DFT results

Formula; Symmetry; Case; Method; Theoretical bandgap energy [eV]; measured
La2InGe; Amm2, No. 38; -; HSE06; 0.00; -
Nb6RuSn; Pm-3, No. 200; -; HSEsol; 0.00; -
Tl3TeBr; C2/m, No. 12; (100) biaxial strain, ε = +3%; HSE06; 0.90; -
Ti2AgPdGa2; P-6m2, No. 187; at 12 gigapascals; r2SCAN; 0.00; -
spinel trihafnium tetranitride; -; -; DD-r²SCANH; 1.97; "Hf3N4 (cubic Th3P4 type, I-43d): band gap = 1.8 eV (nearly direct; spectroscopy combined with theory, soft X-ray spectroscopy)"
Ta3V3CN2; P3m1; -; r2SCAN; 0.00; -
CsCaN3O6; R3, No. 146; -; HSE06; 4.78; -
TiNiSi; P63mc, No. 186; -; SOGGA; 0.00; -